Calculated properties

HSEsol gives monoclinic Ru4CoIr7 in C2 a theoretical band gap of 0.0 eV.